Calculations on Nb2TeSe3I4 [#8] with r2SCAN+rVV10 yield a density of 5.66 g/cm³, an energy above competing phases of 10 meV/atom and a cohesive energy of 3.63 eV/atom.

Calculations on AcB6 [#187] with r2SCAN meta-GGA yield a density of 5.51 g/cm³, an energy above competing phases of 483 meV/atom, a cohesive energy of 5.93 eV/atom and a states at Fermi level of 0.04 per eV per atom.

With r2SCAN meta-GGA, we obtain for YScSe3 [#161] a density of 4.66 g/cm³, an energy above competing phases of 47 meV/atom and a cohesive energy of 5.19 eV/atom.

With r2SCAN meta-GGA, we obtain for ordered Mg0.6Zn0.4O [#139] a density of 4.97 g/cm³, an energy above competing phases of 38 meV/atom and a cohesive energy of 4.63 eV/atom.

With r2SCAN+rVV10, we obtain for Hg2Zn5Al2Se6S4 [#115] a density of 5.24 g/cm³, an energy above competing phases of 104 meV/atom and a cohesive energy of 3.16 eV/atom.

Calculations on LaCo2B2 [#139] with r2SCAN meta-GGA yield a density of 7.01 g/cm³, an energy above competing phases of -56 meV/atom, a cohesive energy of 5.59 eV/atom and a states at Fermi level of 0.40 per eV per atom.

With r2SCAN+rVV10, we obtain for BaLa3Ga4 [#59] a density of 5.91 g/cm³, an energy above competing phases of 36 meV/atom, a cohesive energy of 4.00 eV/atom and a states at Fermi level of 0.74 per eV per atom.

Calculations on MgHg2 [#194] with r2SCAN+rVV10 yield a density of 10.73 g/cm³, an energy above competing phases of 52 meV/atom, a cohesive energy of 1.21 eV/atom and a states at Fermi level of 0.36 per eV per atom.

Calculations on Ta7Nb2Au4C6 [P2/m] with r2SCAN meta-GGA yield a density of 14.55 g/cm³, an energy above competing phases of 21 meV/atom, a cohesive energy of 7.23 eV/atom and a states at Fermi level of 0.32 per eV per atom.

With r2SCAN meta-GGA, we obtain for YAu3Zn2 [#65] a density of 12.07 g/cm³, an energy above competing phases of 39 meV/atom, a cohesive energy of 3.43 eV/atom and a states at Fermi level of 0.51 per eV per atom.

Calculations on Sr2Cu2CdTiS6 [#14] with r2SCAN meta-GGA yield a density of 4.54 g/cm³, an energy above competing phases of 47 meV/atom and a cohesive energy of 4.27 eV/atom.

With r2SCAN meta-GGA, we obtain for La2Pb5Sn3 [#65] a density of 9.15 g/cm³, an energy above competing phases of 101 meV/atom, a cohesive energy of 3.52 eV/atom and a states at Fermi level of 0.46 per eV per atom.

With r2SCAN+rVV10, we obtain for ordered W0.5Mo0.5SeS [#156] a density of 7.20 g/cm³, an energy above competing phases of 22 meV/atom and a cohesive energy of 5.14 eV/atom.

Calculations on Zr3TaN4 [#123] with r2SCAN meta-GGA yield a density of 9.09 g/cm³, an energy above competing phases of 119 meV/atom, a cohesive energy of 7.21 eV/atom and a states at Fermi level of 0.34 per eV per atom.

Calculations on CaSnTe2 [#141] with r2SCAN+rVV10 yield a density of 5.33 g/cm³ and a cohesive energy of 3.73 eV/atom.

Calculations on LiNi16IrO18 [#162] with r2SCAN+U yield a density of 7.11 g/cm³ and an energy above competing phases of 52 meV/atom.

With r2SCAN meta-GGA, we obtain for GdTi4C2O4 [Cmc21] a density of 6.18 g/cm³, an energy above competing phases of 63 meV/atom, a cohesive energy of 6.92 eV/atom and a states at Fermi level of 0.32 per eV per atom.

Calculations on realgar (As4S4) [P21/c] with optB86b-vdW yield a density of 3.62 g/cm³ and an energy above competing phases of -11 meV/atom. As measured, As4S4 (P21/c) has a density of 3.5 g/cm³ (α, 298 K).

With r2SCANh, we obtain for HoCuO2 [#14] a density of 8.03 g/cm³.

With revTPSS, we obtain for HfAu8 [P-31m] a density of 18.75 g/cm³ and a states at Fermi level of 0.43 per eV per atom.

With r2SCAN meta-GGA, we obtain for Pd5Se4 [#84] a density of 8.13 g/cm³, an energy above competing phases of 65 meV/atom and a states at Fermi level of 0.34 per eV per atom.

With r2SCAN+rVV10, we obtain for 1T-niobium(IV) sulfide [#164] (no spin) a density of 4.47 g/cm³, a cohesive energy of 5.49 eV/atom and a states at Fermi level of 0.64 per eV per atom. Experimentally, NbS2 (phase not stated) has a density of 4.4 g/cm³ and a cohesive energy of 5.68 eV per atom.

Calculations on Mg4Cd4O(O2)F12 [#160] with r2SCAN+rVV10 yield a density of 5.06 g/cm³, an energy above competing phases of 99 meV/atom and a cohesive energy of 4.20 eV/atom.

With r2SCAN+rVV10, we obtain for Ag12Cd5AlSn5MoTe12Se12 [#5] a density of 5.88 g/cm³ and a cohesive energy of 3.06 eV/atom.

Calculations on AlNb3O6 [#182] with r2SCAN meta-GGA yield a density of 6.08 g/cm³, an energy above competing phases of 62 meV/atom and a cohesive energy of 6.70 eV/atom.

With r2SCAN meta-GGA, we obtain for Ti5WO13 [P2/m] a density of 4.49 g/cm³, an energy above competing phases of 49 meV/atom and a cohesive energy of 6.66 eV/atom.

With r2SCAN meta-GGA, we obtain for Hf6(CN2)C2N3 [#164] a density of 11.75 g/cm³, an energy above competing phases of 222 meV/atom, a cohesive energy of 7.45 eV/atom and a states at Fermi level of 0.26 per eV per atom.

With r2SCAN meta-GGA, we obtain for ScPd5Sn [P4/mmm] a density of 9.65 g/cm³, an energy above competing phases of 11 meV/atom, a cohesive energy of 4.68 eV/atom and a states at Fermi level of 0.21 per eV per atom.

With r2SCAN0, we obtain for LiCa7Mg16F48 [#1] a density of 2.88 g/cm³ and an energy above competing phases of 60 meV/atom.

With r2SCAN meta-GGA, we obtain for MgRh2Ga [Fm-3m] a density of 8.97 g/cm³, an energy above competing phases of -16 meV/atom, a cohesive energy of 4.59 eV/atom and a states at Fermi level of 0.28 per eV per atom.

With r2SCAN+U, we obtain for HfW7O24 [P-1] a density of 6.80 g/cm³ and an energy above competing phases of 83 meV/atom.

Calculations on TiMoSb [#139] with r2SCAN meta-GGA yield a density of 7.53 g/cm³, an energy above competing phases of 20 meV/atom, a cohesive energy of 4.64 eV/atom and a states at Fermi level of 0.19 per eV per atom.